First-principles data

Calculations on SrVO3F (space group P21/c) with DFT (r2SCAN) yield a net magnetic moment μ of 0.00 μ_B/atom.
Calculations on ScTa3N6 (space group Ia-3, #206) with r2SCAN+rVV10 yield a net magnetic moment μ of 0.00 μ_B/atom.
Calculations on Fe6Al9Ge (space group P4mm) with DFT-PBEsol yield a net magnetic moment μ of 0.00 μ_B/atom.
Calculations on FeAlBO4 (space group Pnma) with r2SCAN+U yield a net magnetic moment μ of 0.00 μ_B/atom.
With DFT (r2SCAN), we obtain for MnCoIrSi (space group F-43m, #216) a net magnetic moment μ of 1.25 μ_B/atom.
Calculations on Mg2ZnP2 (space group P3m1, #156) with LAK yield a net magnetic moment μ of 0.00 μ_B/atom.
Calculations on Mn3Zn2Ge5 (space group Aem2, #39) with DFT (r2SCAN) yield a net magnetic moment μ of 0.00 μ_B/atom.
With r2SCAN+rVV10, we obtain for Ga2TeF4 (space group P21) a net magnetic moment μ of 0.00 μ_B/atom.
With r2SCAN+rVV10, we obtain for Bi2Mg8Te5 (space group I-4m2, #119) a net magnetic moment μ of 0.00 μ_B/atom.
With DFT (r2SCAN), we obtain for V3PdSb4 (space group Cmcm, #63) a net magnetic moment μ of 0.00 μ_B/atom.
With DFT (r2SCAN), we obtain for Y3AlN4 (space group P-42_1c, #114) a net magnetic moment μ of 0.00 μ_B/atom.
With DFT (r2SCAN), we obtain for NiTiMoO6 (space group Pbcn) a net magnetic moment μ of 0.00 μ_B/atom.
With DFT (r2SCAN), we obtain for Ba3Sn3N4 (space group P-1, #2) a net magnetic moment μ of 0.00 μ_B/atom.
With r2SCAN+rVV10, we obtain for CdMnSe2 (space group Pna21) a net magnetic moment μ of 0.00 μ_B/atom.
Calculations on CoInIrS4 (space group C2/m, #12) with r2SCAN+rVV10 yield a net magnetic moment μ of 0.00 μ_B/atom.
Calculations on Ga7Ge2 (space group Cmce, #64) with DFT (r2SCAN) yield a net magnetic moment μ of 0.00 μ_B/atom.